Calculated properties

Formula, Space group, Case, Theory, Remark, Result
ZrZnAs2, P3m1, -, DFT-HSE06, -, V/N 21.9 Å^3/atom
tetragonal tin dioxide (SnO2), #87, -, r2SCAN+rVV10, -, magnetic moment per atom 0.00 μB/atom
Ni8Pd, I4/mmm, "double counting: fixed, bands: r2scan, kelvin: 600", "r2SCAN+DMFT at 600 K with a fixed double counting, paramagnetic, with an assumed rate for phonons", with mostly assumed scattering, DMFT resistivity at 600 K 23 micro-ohm cm
tetragonal CaYH4, #123, -, DFT-r2SCAN, -, enthalpy of formation -0.70 eV atom⁻¹
LaYIn2Bi4, Pm, -, r2SCAN+rVV10, -, enthalpy of formation -0.63 eV atom⁻¹
monoclinic titanium pyrophosphate (TiP2O7), #7, -, "at 0 K, r2SCAN+rVV10", -, max. clamped EO coefficient rij 21.33 pm/V; maximum clamped electro-optic figure of merit n³r 113.3 pm/V; maximum clamped electro-optic figure of merit n³r/ε (ε along the field) 17.41 pm/V
MgAl3SiP5, P1, -, DFT-r2SCAN, -, V/N 20.7 Å^3/atom
rhombohedral Tl2HfMo3O12, #155, -, r2SCAN+U, -, ρ_calc 6.21 g/cc; formation energy with respect to competing phases 23 meV/atom
trigonal AlSnSbO6, #149, -, DFT-r2SCAN, -, V/N 10.7 Å^3/atom
orthorhombic AuSi2AsP2, #36, -, HSEsol, -, computed minimum direct band gap 1.45 eV; computed band-gap energy (incl. SOC) 1.21 eV; ρ_calc 5.53 g/cc; formation energy with respect to competing phases 44 meV/atom
Na2PdH2, I4/mmm, -, r2SCAN+rVV10, -, shear elastic modulus 21 GPa; elastic modulus 51 GPa
monoclinic Co3Ni7, #12, (11-2) surface, DFT-r2SCAN, -, vacuum work function 4.95 eV
half-Heusler LiInSi, -, (110) surface, r2SCAN+rVV10, -, specific surface energy 0.68 J m-2
hexagonal PdPo, #194, -, DFT-r2SCAN, -, orientationally averaged coefficient of linear thermal expansion αL at 300 K from fully quasiharmonic r²SCAN calculations 15.7 10⁻⁶/K; fraction of the positive contribution to thermal expansion canceled by modes with negative Grüneisen parameters at 300 K (r2SCAN) 0.00 %
BePdSe2, P42/mmc, temperature: 300, DFT-r2SCAN, -, "r2SCAN Boltzmann-transport lattice thermal conductivity κl along the best-conducting direction at 300 K 38.23 W/m-K; mean κ_lat at 300 K with no phonon–isotope scattering (r2SCAN phonon BTE) 35.22 W/m-K; four-phonon contribution to the total scattering rate of heat-carrying phonons at 300 K (BTE, r2SCAN) 7.3 %; r2SCAN BTE mean free path Λ50 at 50% thermal conductivity accumulation at 300 K 94.5 nm; aa component of the lattice thermal conductivity tensor at 300 K (BTE with r2SCAN force constants) 38.23 W/m-K; lattice contribution to the thermal conductivity along b at 300 K (Boltzmann transport, r2SCAN meta-GGA) 38.23 W/m-K"
rhombohedral Ag3Au3Ge10P12, #160, "temperature: 900, bands: hse06, carriers: electrons, doping: 19", r2SCAN's bands fitted to HSE06's (with spin-orbit coupling), -, "energy gap Eg of the band structure used, at the HSE06+SOC level 0.82 eV"